Q: What does r²SCAN+rVV10 give for the reaction ZrH3* + F* + H2(g) → ZrH4* + HF(g) at a top Zr atom (originally bonded to 6 F; already out on the surface, 6.4 Å from its lattice site) on fluorinated monoclinic ZrO2(-111), with 18.0 F per nm² (in a rebuilt form of the surface, 1.33 nm² cell) (remark: not checked against measurements; includes a rearrangement of the surface; the surface has many rebuilt forms, and lower ones may exist; the surface is metastable, as it has a lower form)?
A: The reaction energy of the ligand uptake step is 2.13 eV.

Q: What does rev-vdW-DF2//r²SCAN+rVV10 give for the reaction Hf(OiPr)* + Cl* + iPrOH(g) → Hf(OiPr)2* + HCl(g) at a top Hf atom (originally bonded to 4 O and 3 Cl) on chlorinated (-111) facet of m-HfO2 carrying 9.2 Cl per square nanometre (periodic surface cell, 1.31 nm² in area) (remark: not checked against measurements; a state may be metastable; includes the strain of a crowded layer; may include a rearrangement of the surface)?
A: The reaction energy of the ligand uptake step is -0.09 eV.

Q: What does r²SCAN+rVV10 give for the reaction Sc* + F* + Htfac(g) → Sc(tfac)* + HF(g) (tfac = trifluoroacetylacetonate) at a top Sc atom (originally bonded to 5 F) on fivefold site of ScF3(100) (periodic surface cell, 1.62 nm² in area) (remark: not checked against measurements; includes a rearrangement of the surface)?
A: The reaction energy of the ligand uptake step is -1.10 eV.

Task: estimate the ωB97M-V//r²SCAN+rVV10 result for the reaction Ga(HCOO)* + F* + HCOOH(g) → Ga(HCOO)2* + HF(g) at a top Ga atom (originally bonded to 6 F) on GaF3 (01-12) facet at its site of sixfold coordination (periodic surface cell, 2.01 nm² in area) (remark: not checked against measurements; a state may be metastable).
Answer: reaction energy of the ligand uptake step -0.45 eV

Task: estimate the r²SCAN+rVV10 result for the reaction Cu(PEt3)* + PEt3(g) → Cu(PEt3)2* at a top Cu atom (originally bonded to 3 Cl) on CuCl(110) (periodic surface cell, 1.60 nm² in area) (remark: not checked against measurements; the whole slab distorted, so it may not be the real surface).
Answer: reaction energy of the ligand uptake step -1.36 eV

Q: What does HSE06-D3(BJ)//r²SCAN+rVV10 give for the reaction Cr* + F* + Al(CH3)3(g) → Cr(CH3)* + AlF(CH3)2(g) at a top Cr atom (originally bonded to 5 F) on fivefold site of CrF3(01-12) (periodic surface cell, 1.27 nm² in area) (remark: not checked against measurements)?
A: The reaction energy of the ligand uptake step is -0.13 eV.

Task: estimate the rev-vdW-DF2//r²SCAN+rVV10 result for the reaction Al(NH2)2* + F* + NH3(g) → Al(NH2)3* + HF(g) at a top Al atom (originally bonded to 3 O and 3 F) on (0001) surface of fluorinated α-Al2O3, 15.3 F atoms/nm² (periodic surface cell, 1.37 nm² in area) (remark: not checked against measurements; a state may be metastable).
Answer: reaction energy of the ligand uptake step 0.97 eV

Task: estimate the RPBE//r²SCAN+rVV10 result for the reaction Zn(SMe2)* + SMe2(g) → Zn(SMe2)2* at a top Zn atom (originally bonded to 4 Cl) on delta-ZnCl2 (100) (periodic surface cell, 1.82 nm² in area) (remark: not checked against measurements; a state may be metastable).
Answer: reaction energy of the ligand uptake step 0.46 eV

Q: What does RPBE//r²SCAN+rVV10 give for the reaction Hf* + F* + SiH4(g) → HfH* + SiH3F(g) at a top Hf atom (originally bonded to 6 F) on non-crystalline HfOF2 (periodic surface cell, 1.39 nm² in area) (remark: not checked against measurements; one site of one small amorphous model)?
A: The reaction energy of the ligand uptake step is 0.92 eV.

Task: estimate the RPBE//r²SCAN+rVV10 result for the reaction Ni(CH3COO)* + CH3COOH(g) → Ni(CH3COO)2* + 0.5 H2(g) at the added Ni atom (originally bonded to 3 Ni) on Ni(111) with an adatom (1.30 nm² cell) (remark: not checked against measurements).
Answer: reaction energy of the ligand uptake step 0.20 eV

Task: estimate the r²SCAN+rVV10 result for the reaction Zr(NMe2)2* + F* + Ga(NMe2)3(g) → Zr(NMe2)3* + GaF(NMe2)2(g) at a top Zr atom (originally bonded to 6 F) on non-crystalline ZrF4 (periodic surface cell, 1.39 nm² in area) (remark: not checked against measurements; a state may be metastable; one site of one small amorphous model).
Answer: reaction energy of the ligand uptake step 0.57 eV

Q: What does HSE06-D3(BJ)//r²SCAN+rVV10 give for the reaction Si(tfac)* + Htfac(g) → Si(tfac)2* + H* (on O) (tfac = trifluoroacetylacetonate) at a top Si atom (originally bonded to 4 O) on amorphous SiO2 containing 1.4 free OH per nm² (periodic surface cell, 1.45 nm² in area) (remark: not checked against measurements; a state may be metastable; another Si also takes a fifth neighbour, which the equation doesn't show; one patch of a glass that a learned potential made; the site is in a strained three-membered ring; the surface is metastable, as it has a lower form)?
A: The reaction energy of the ligand uptake step is -0.76 eV.

Q: What does HSE06-D3(BJ)//r²SCAN+rVV10 give for the reaction Zr(NMe2)* + F* + HNMe2(g) → Zr(NMe2)2* + HF(g) at a top Zr atom (originally bonded to 6 F) on β-ZrF4 (-111) surface (periodic surface cell, 1.80 nm² in area) (remark: not checked against measurements; a state may be metastable)?
A: The reaction energy of the ligand uptake step is 1.21 eV.

Task: estimate the RPBE//r²SCAN+rVV10 result for the reaction Mn* + Cl* + HI(g) → MnI* + HCl(g) at a top Mn atom (originally bonded to 5 Cl) on MnCl2(10-14) (periodic surface cell, 1.58 nm² in area) (remark: not checked against measurements).
Answer: reaction energy of the ligand uptake step 0.02 eV

Task: estimate the rev-vdW-DF2//r²SCAN+rVV10 result for the reaction GaCl3* + PEt3(g) → GaCl3(PEt3)* at a top Ga atom (originally bonded to 3 O) on bare β-Ga2O3(010) (1.37 nm² cell) (remark: not checked against measurements; a state may be metastable; the surface is metastable, as it has a lower form).
Answer: reaction energy of the ligand uptake step -1.14 eV

Q: What does HSE06-D3(BJ)//r²SCAN+rVV10 give for the reaction Ti* + Hacnac(g) → Ti(acnac)* + H* (on O) (acnac = 4-iminopent-2-en-2-olate) at a top Ti atom (originally bonded to 5 O) on pristine (101) facet of anatase TiO2 (periodic surface cell, 1.55 nm² in area) (remark: not checked against measurements; a state may be metastable)?
A: The reaction energy of the ligand uptake step is -1.47 eV.

Q: What does ωB97M-V//r²SCAN+rVV10 give for the reaction Hf* + F* + H2(g) → HfH* + HF(g) at a top Hf atom (originally bonded to 6 F) on HfF4(-111) (periodic surface cell, 1.78 nm² in area) (remark: not checked against measurements)?
A: The reaction energy of the ligand uptake step is 2.03 eV.

Task: estimate the ωB97M-V//r²SCAN+rVV10 result for the reaction SnI2* + F* + HI(g) → SnI3* + HF(g) at a top Sn atom (originally bonded to 6 F) on SnF4(001) (periodic surface cell, 1.65 nm² in area) (remark: not checked against measurements; a state may be metastable).
Answer: reaction energy of the ligand uptake step 0.11 eV

Q: What does r²SCAN+rVV10 give for the reaction Co* + Cl* + HI(g) → CoI* + HCl(g) at the added Co atom (originally bonded to 4 Cl) on CoCl2(10-14) with one added CoCl2 unit (1.49 nm² cell) (remark: not checked against measurements)?
A: The reaction energy of the ligand uptake step is -0.31 eV.

Q: What does rev-vdW-DF2//r²SCAN+rVV10 give for the reaction Y* + CH3COOH(g) → Y(CH3COO)* + H* (on O) at a top Y atom (originally bonded to 5 O) on bare bixbyite Y2O3(111) (1.94 nm² cell) (remark: not checked against measurements; a state may be metastable)?
A: The reaction energy of the ligand uptake step is -2.55 eV.

Task: estimate the RPBE//r²SCAN+rVV10 result for the reaction Pd* + Cl* + C2H6(g) → Pd(C2H5)* + HCl(g) at a top Pd atom (originally bonded to 4 Cl) on α-PdCl2(110) (1.55 nm² cell) (remark: not checked against measurements).
Answer: reaction energy of the ligand uptake step 1.88 eV

Task: estimate the ωB97M-V//r²SCAN+rVV10 result for the reaction La* + Cl* + NH3(g) → La(NH2)* + HCl(g) at a top La atom (originally bonded to 8 Cl) on LaCl3(10-10) (periodic surface cell, 1.96 nm² in area) (remark: not checked against measurements).
Answer: reaction energy of the ligand uptake step 1.24 eV

Task: estimate the rev-vdW-DF2//r²SCAN+rVV10 result for the reaction Sn* + F* + NH3(g) → Sn(NH2)* + HF(g) at a top Sn atom (originally bonded to 5 O and 1 F) on fluorinated rutile SnO2(110) surface with F coverage of 9.3 nm⁻² (periodic surface cell, 1.29 nm² in area) (remark: not checked against measurements; a state may be metastable; sensitive to the slab's thickness).
Answer: reaction energy of the ligand uptake step 0.23 eV